[r²SCAN] Rb3IrH6 in Fm-3m, at 3 GPa: volume = 15 Å³ per atom
[rev-vdW-DF2] VTe2 in P63mc, +2.25% biaxial strain in the (0001) plane, other dimensions held (remark: doubtful): net moment = 0.3 μB per atom
[PET-OMat-S (machine-learned potential)] Ti₂RuRhCo₂Al₂ in P4̄m2, tetragonal: lowest optical phonon at the zone centre (negative if imaginary) = 156.5 cm⁻¹
[HSE] Sc₆C in P3̄1m, trigonal: density of states within about 0.2 eV of the Fermi level = 0.956 states/eV per atom
[GGA-PBEsol] Cr₄Al₂SiC in P6̄m2, hexagonal, pressurized to 6 GPa: volume = 11 Å³ per atom
[DSH] LaCsSeTe in R3m, rhombohedral: computed band gap = 2.9 eV
[GGA-PBEsol] NaFeF3 in Cmcm, +2% uniaxial strain along [010], other dimensions held: net moment = 0.8 μB per atom
[rVV10] C18H8N4O2 in C2/m, -1% uniaxial strain along [100] (remark: doubtful): hole mass (harmonic mean over directions) = 1.841 m_e
[SevenNet-l3i5 (machine-learned potential)] Zn4InPbSi2As8 in Amm2, -1% uniaxial strain along [010]: volume = 24 Å³ per atom
[rev-vdW-DF2] NbMn4Co in F-43m: density of states within about 0.2 eV of the Fermi level = 0.924 states/eV per atom, spin polarisation near the Fermi level = 3.04 %, largest spin moment on one atom = 0.234 μB
[HSE] InGa4Sb5 in Imm2: computed band gap = 0.6 eV
[AK13] ordered MgSnP₀.₅As₁.₅ in Pm, monoclinic: mean electron mass = 0.14 electron masses